First-principles data

SrAuSn3 (Cmmm); DFT-r2SCAN; density of states at the Fermi energy: 0.30 per eV per atom
Pt$_8$Zn$_2$Ga (C2/m, no. 12); DFT-r2SCAN; density of states at the Fermi energy: 0.70 per eV per atom
SbP$_2$ (C2/m, no. 12); r2SCAN+rVV10; density of states at the Fermi energy: 0.11 per eV per atom
Sr$_3$Pd$_2$Zn$_9$ (Immm, no. 71); DFT-r2SCAN; density of states at the Fermi energy: 0.44 per eV per atom
NiCuSn$_2$ (P2$_1$/m, no. 11); DFT-r2SCAN; density of states at the Fermi energy: 0.35 per eV per atom
Ti$_2$Nb$_2$C$_3$ (C2/m, no. 12); DFT-r2SCAN; density of states at the Fermi energy: 0.32 per eV per atom
RuAl14 (P42/mnm); DFT-r2SCAN; density of states at the Fermi energy: 0.40 per eV per atom
W$_2$FeIr$_9$ (P4/mmm, no. 123); DFT-r2SCAN; density of states at the Fermi energy: 0.34 per eV per atom